Within r2SCAN with HSE06 band edges, a Ta self-interstitial (Ta_i) in α-BiO4Ta (in the growth that favours it most) (remark: further charges may be stable) is found to have a defect formation energy at mid-gap of 1.00 eV. Within r2SCAN+rVV10 with HSE06 band edges, Nb on the W site (Nb_W) in Br4OW in I4, No. 79 (in equilibrium with the phases into which the crystal would decompose) (remark: further charges may be stable) is found to have a defect formation energy at mid-gap of 1.04 eV. Mg on Ti's site in Mg6TiO8 in Fm-3m (in the growth that favours it most) was studied in r2SCAN with HSE06 band edges (remark: further charges may be stable), where its defect formation energy at mid-gap equals 1.60 eV. W on the Ta site (W_Ta) in LuO4Ta in I41/a, No. 88 (in the growth that favours it most) was studied in r2SCAN with HSE06 band edges, where its defect formation energy at mid-gap equals -0.49 eV.